{"compound": "reaction Hf(N(CH3)2)4* → Hf(CH3NCH2)(N(CH3)2)3* + H* on Hf/N-terminated HfN(100)", "method": "rev-vdW-DF2", "remark": "this method missed its lab check; the program warned about an electronic state; the barrier may be too low, as DFT didn't follow the whole path", "activation barrier from the adsorbed reactant [eV]": 0.41, "energy of the transition state relative to the gas-phase reactant [eV]": -2.76}
{"compound": "zinc–lutetium neutral-atom pair in isolation", "system": "spin treatment: unrestricted, state: lowest found", "method": "scalar-relativistic Hartree-Fock", "remark": "unlike r2SCAN's", "net number of unpaired spins (2 Å apart)": 1}
{"compound": "α-quartz SiO2(0001) with 9.7 F per nm²", "system": "etch step (*O)SiF3 + HF(g) + H2O(g) → *OH + H2O(g) + SiF4(g) (HF breaking the last Si-O back bond, with H2O as the proton's relay; once the site has reacted with 1 HF), 1.44 nm² cell", "method": "rev-vdW-DF2//r²SCAN+rVV10", "remark": "r2SCAN+rVV10 missed its lab check on barriers; a higher saddle may lie on the way; the saddle covers only a later part of the step", "activation barrier (from the adsorbed state) [eV]": 0.99, "transition-state energy (relative to the separated reactants) [eV]": 0.27, "overall barrier (largest rise from any state to a later one, desorption included) [eV]": 0.99}
{"compound": "amorphous InGaZnO4 (cooled at 270 K/ps)", "system": "O atom (bonded to 2 In, 1 Ga and 1 Zn; 2.69 Å from the defect) at an O vacancy holding one H (charge +1; as H on metal; the missing O was bonded to 2 In and 1 Ga; nearest metals Ga at 1.5 Å, In at 2.2 Å, In at 2.7 Å, Ga at 3.5 Å and Ga at 3.6 Å)", "method": "LAK on r²SCAN geometries", "remark": "such values missed their lab check; a learned potential made the glass", "quadrupole coupling C_Q of ¹⁷O [MHz]": 3.86}
{"compound": "α-AlF3(01-12) at its sixfold site", "system": "ligand transfer F* + SiCl4 → Cl* + SiFCl3, which hands Cl to a top Al atom (originally bonded to 6 F; already with 1 Cl in place of as many F), 1.92 nm² cell", "method": "HSE06-D3(BJ)//r²SCAN+rVV10", "remark": "r2SCAN+rVV10 missed its lab check on barriers", "activation barrier (from the adsorbed state) [eV]": 1.85, "transition-state energy (relative to the separated reactants) [eV]": 1.25, "reverse barrier (from the adsorbed products) [eV]": 0.85}
{"compound": "atomic Cl adsorbed on fluorinated α-Al2O3(1-102), with 8.2 terminal F and 8.2 bridging F per nm²", "system": "θ = 0.82 nm⁻²", "method": "r²SCAN+rVV10", "remark": "the surface is metastable, as it has a lower form; a bond of the surface opens", "deformation energy of the surface [eV]": 0.85, "interaction energy of the deformed adsorbate and surface [eV]": -1.70, "nonlocal dispersion term of the adsorption energy [eV]": -0.11, "zero-point energy change on adsorption [eV]": 0.03, "highest harmonic wavenumber of the adsorbate [cm-1]": 206}
{"compound": "an O vacancy near the interface of amorphous SiO2 on amorphous InGaZnO4", "system": "5.5 Å into the amorphous SiO2 from interface 1, total charge +1, reaction: among the atoms of Si-H-Si, a step that breaks O-Si and Si-H and forms In-O, O-H and Si-Si", "method": "HISS", "remark": "one path at one site in one model; a more direct path may be much lower; not checked against measurements", "forward barrier [eV]": 5.66, "reverse barrier [eV]": 3.87}
{"compound": "Ru(MeCp)2/purge/O2/purge thermal ALD process for Ru on Ru(0001)", "system": "doses: 10 Pa for 2 s then 100 Pa for 10 s, with 5 s purges", "method": "a mean-field microkinetic model on rev-vdW-DF2 (worse than guessing on published processes)", "remark": "this model missed its lab check; the model has no sink for the precursor's carbon, so any that stays limits growth; self-limited growth", "net Ru growth per cycle (300 °C) [atoms/nm²]": 1.6, "net Ru growth per cycle (400 °C) [atoms/nm²]": 1.9}
{"compound": "amorphous InGaZnO_x (In/Ga/Zn molar ratio 2/1/1)", "system": "O atom (bonded to 2 In and 1 Ga at 1.87 to 2.21 Å), undefected host, quenched structure no. 7", "method": "HSE06 on r²SCAN geometries", "remark": "such values missed their lab check; a learned potential made the glass", "quadrupole coupling C_Q of ¹⁷O [MHz]": 6.27}
{"compound": "SiH2/Mo(111)", "method": "rev-vdW-DF2", "shortest bond from adsorbate Si to surface Mo [Å]": 2.50, "shortest bond from adsorbate H to surface Mo [Å]": 1.94, "Si-H bond length within the adsorbate [Å]": 1.66}
{"compound": "gas-phase reaction Mo(CO)5(PMe3) → Mo(CO)4(PMe3) + CO", "method": "CCSD(T)//PBE0-D3(BJ)", "bond dissociation enthalpy at 298 K [kJ/mol]": 163.4}
{"compound": "diamond cubic Si", "system": "carbon-hydrogen pair (C(i)–H(i)), charge 0, spin 1/2, about C1 symmetry, nucleus: C with 1 H at 1.10 Å and 3 Si at 1.84 to 1.91 Å, part of the defect, 1.84 Å from the atom with the most spin", "method": "HSE06 hybrid DFT", "remark": "rough, as it's sensitive to the k-mesh", "principal ¹³C hyperfine value (smallest in size) [MHz]": 3.59, "principal ¹³C hyperfine value (middle in size) [MHz]": 3.97, "principal ¹³C hyperfine value (largest in size) [MHz]": 10.5, "core-polarization part of the isotropic ¹³C hyperfine coupling [MHz]": -1.43}
{"compound": "dissociative (e,2e) reaction of gas-phase MgFCl leading to neutral MgCl and the F⁺ ion", "method": "CCSD(T)//ωB97X-D3(BJ)", "remark": "not checked against measurements", "thermochemical threshold energy at 0 K [eV]": 23.37}
{"compound": "GeH4 adsorbed on Si0.5Ge0.5(100)-(2×1), with one Cl on each dimer atom", "system": "coverage 0.82 per nm², intact", "method": "rev-vdW-DF2//r²SCAN+rVV10", "remark": "not checked against measurements; one random arrangement of the alloy", "adsorption energy (negative if bound) [eV]": -0.13}
{"compound": "amorphous In-Ga mixed oxide with a molar In-to-Ga ratio of 1:5", "system": "H atom (neighbours Ga at 1.55 Å (which has 4 O); nearest O at 2.44 and 2.47 Å) at an O vacancy holding two H (charge +2; as one H on metal and a hydroxyl; the missing O was bonded to 3 Ga; nearest metals Ga at 2.0 Å, Ga at 2.2 Å, Ga at 2.6 Å, Ga at 3.2 Å and Ga at 3.4 Å)", "method": "LAK on r²SCAN geometries", "remark": "such values missed their lab check, which had only other elements; a learned potential made the glass", "quadrupole coupling C_Q of ²H [MHz]": 0.084, "field-gradient asymmetry η": 0.11}
{"compound": "amorphous In-Zn mixed oxide with a molar In-to-Zn ratio of 1:3", "system": "In atom (neighbours O at 2.09, 2.09, 2.18, 2.20 and 2.22 Å; nearest metal Zn at 2.96 Å; 4.6 Å from the defect) at interstitial H (charge 0; as H on metal; nearest metals Zn at 1.6 Å, Zn at 1.7 Å, Zn at 2.8 Å, In at 2.9 Å and Zn at 3.4 Å)", "method": "r2SCAN meta-GGA", "remark": "a learned potential made the glass; the structure isn't a minimum in HSE06; this form is never the stable one in HSE06", "net s spin on the atom (in its PAW sphere) [electrons]": -0.001, "net p spin on the atom (in its PAW sphere) [electrons]": -0.001, "net d spin on the atom (in its PAW sphere) [electrons]": 0.000}
{"compound": "one V atom on free-standing monolayer 1H-TaS2 with two S vacancies, one in each face and as close as they can be", "system": "at the transition state for passing through", "method": "rev-vdW-DF2", "deformation energy of the sheet [eV]": 1.97}
{"compound": "free-standing (112) slab of tetragonal (P42/nmc) HfO2 with 8 cation layers", "system": "ε∥ = -1.5% (biaxial), both faces clean, (hkl) in the 3.6 × 3.6 × 5.2 Å setting", "method": "r²SCAN+rVV10", "remark": "not checked against measurements", "in-plane stress along the cell's 4.97 Å edge (of the equally strained bulk crystal, positive if tensile) [GPa]": -8.02, "in-plane stress perpendicular to the cell's 4.97 Å edge (of the equally strained bulk crystal, positive if tensile) [GPa]": -2.49, "in-plane shear stress magnitude along the cell's 4.97 Å edge (of the equally strained bulk crystal) [GPa]": 0.04}
{"compound": "reaction Pd(PF3)3(g) + e⁻ → Pd(PF3)2(g) + PF3⁺(g) + 2e⁻", "method": "r²SCAN-D4//ωB97X-D3(BJ)", "remark": "not checked against measurements", "thermochemical threshold energy at 0 K [eV]": 12.16}
{"compound": "amorphous Ga-Zn mixed oxide with a molar Ga-to-Zn ratio of 1:2", "system": "O atom (bonded to 1 Ga and 3 Zn at 1.87 to 2.11 Å), undefected host, quenched structure no. 2", "method": "r2SCAN meta-GGA", "remark": "such values missed their lab check; a learned potential made the glass", "quadrupole coupling C_Q of ¹⁷O [MHz]": -2.30, "field-gradient asymmetry η": 0.52}
{"compound": "the gas-phase dissociation ClNO2 → NO2 + Cl", "method": "CCSD(T)//ωB97X-D3(BJ)", "remark": "not checked against measurements", "bond dissociation energy at 0 K [eV]": 1.40}
{"compound": "bare Cu(111)", "system": "reaction MoCl5 → MoCl4* + Cl* at a full inhibitor layer of butanethiol (bound by BuSH → C4H9S* + ½ H2; 6.1 per nm²), less one molecule per cell,, 1.48 nm² cell", "method": "r²SCAN+rVV10", "remark": "includes a rearrangement of the surface; the inhibitors move aside, over an unknown barrier", "reacting Mo-Cl distance at the transition state [Å]": 3.30, "reacting Cl-Cu distance at the transition state [Å]": 3.37}
{"compound": "BO* + * → B* + O* on Al/Ir-terminated IrAl(110), with * a surface site", "method": "rev-vdW-DF2", "B-O distance in the transition state (breaking bond) [Å]": 2.01, "magnitude of the transition state's imaginary frequency (rigid slab) [cm-1]": 335, "net Bader charge on the adsorbate in the transition state [e]": -1.05, "zero-point correction to the forward barrier [eV]": -0.06}
{"compound": "amorphous Si3N4 with 4.3 NH2 and 4.3 NH per nm²", "system": "bis(tert-butylimido)bis(dimethylamido)molybdenum adsorbed, 2.33 nm² cell", "method": "transition-state theory on HSE06-D3(BJ)//r²SCAN+rVV10", "remark": "not checked against measurements; one patch of a glass that a learned potential made; the slab has a lower form", "Arrhenius activation energy of molecular desorption (250 °C) [eV]": 1.11, "log10 of the rate constant of molecular desorption in s⁻¹ (150 °C)": 5.7, "log10 of the rate constant of molecular desorption in s⁻¹ (250 °C)": 8.3, "log10 of the rate constant of molecular desorption in s⁻¹ (350 °C)": 10.0, "log10 of the rate constant of molecular desorption in s⁻¹ (450 °C)": 11.2}
{"compound": "4H-SiC", "system": "interstitial carbon (C(i)), μ_tot(q = -1) = 1 μB, μ_tot(q = -2) = 0 μB", "method": "r2SCAN meta-GGA", "remark": "such energies were too low in their lab check", "vertical photoionization energy (electron release from charge -2) [eV]": 0.69, "vertical emission energy if radiative (hole capture at charge -2) [eV]": 1.92}
{"compound": "Sb substituting for Si at the tetragonal MoSi2(110)/Ti-terminated TiN(111) coincidence interface", "system": "minimum-energy site, areal solute density 1/0.71 nm⁻², commensurate 4:9 surface cells, θ = 0.1°, ε(TiN) = 0.9%, 0.6%", "method": "r2SCAN meta-GGA", "remark": "an idealized interface, with no sites tried inside the TiN", "shortest Sb-Mo distance from the solute [Å]": 2.67, "shortest Sb-Ti distance from the solute [Å]": 2.73, "shortest Sb-Si distance from the solute [Å]": 2.74, "shortest Sb-N distance from the solute [Å]": 3.47, "Bader charge of the Sb solute [e]": -0.46, "Voronoi volume of the Sb solute [Å³]": 15.5}
{"compound": "hydroxylated wurtzite ZnO(0001), with 5.6 bridging OH per nm²", "system": "band of the bend of OH bonded to three Zn (the lower in wavenumber of 2 such; one mode per cell) at the reacting site before the step O-H* + MoO2Cl2 → O-MoO2Cl* + HCl, 1.1 nm² cell", "method": "r²SCAN+rVV10", "remark": "such values missed their lab check in r2SCAN+rVV10; the slab has an unscreened polarization field; less sure, as it couples to atoms that were held", "harmonic wavenumber [cm-1]": 437, "harmonic wavenumber with D in place of H [cm-1]": 345}
{"compound": "tetragonal P42/nmc HfO2 with Pr substituting 6.25% of the cation sites and charge-compensating vacancies on 1.56% of the O sites", "system": "fully relaxed, single Hf30Pr2O63 SQS", "method": "DFT (PBEsol)", "remark": "the same calculation in r2SCAN+rVV10 missed its lab check; the tetragonal cell is distorted, and is tetragonal only on average; the cell is held, and may deform if free; linear only in small fields", "mean static permittivity (at fixed strain)": 39.0, "lowest principal static permittivity (at fixed strain)": 21.6, "middle principal static permittivity (at fixed strain)": 39.7, "highest principal static permittivity (at fixed strain)": 55.8}
{"compound": "O-site F in amorphous In-Zn mixed oxide ([In]:[Zn] = 1:2)", "system": "site average", "method": "DD-PBE0", "remark": "a learned potential made the glass; not checked against measurements", "reaction energy of filling the O vacancy (negative if favourable) (from ½F2, charge +2 when empty and +1 when filled, Fermi level at the conduction band minimum) [eV]": -4.21}
{"compound": "wurtzite GaN with Be on 16.7% of the cation sites and Si on 16.7% of the cation sites", "system": "stress-free, one quasi-random Ga32Be8Si8N48 cell, single domain", "method": "r2SCAN meta-GGA", "remark": "not checked against measurements", "piezoelectric constant e33 [C/m²]": 0.56, "piezoelectric constant e31 [C/m²]": -0.22, "piezoelectric constant e15 [C/m²]": -0.15, "piezoelectric constant e31,f of a clamped film [C/m²]": -0.35}
{"compound": "Hf2Si2O5N2 in non-crystalline form", "system": "reaction Hf-N + NH3 → Hf-NH2 + H-N of one molecule with one Hf-N bond, for cleavage of one representative 2 Å bond between the attacked Hf, bound to 5 O and 1 N, and the leaving N, bridging 2 Si and 1 Hf at 100° and 139° to the bond", "method": "r²SCAN+rVV10", "remark": "a learned potential made the glass", "computed gap of the cell at Γ (before the molecule comes) [eV]": 3.65, "computed gap of the cell at Γ (with the molecule beside it, before it reacts) [eV]": 3.58}
{"compound": "bare W(110)", "system": "Al atom (in C2H5Al; bonded to C, and to 4 W of the surface) of reacted AlEt3 (split into C2H5Al (on W) and 2 × C2H5 (on W)), coverage 0.88 per nm²", "method": "r²SCAN on r²SCAN+rVV10 geometries", "remark": "other products may be lower", "Bader charge of Al (ground state) [e]": 1.55, "Bader charge of Al (with the core hole, counting its charge) [e]": 0.25, "adsorbate's gain of Bader electrons with the core hole (which overstates the charge transfer)": 2.13}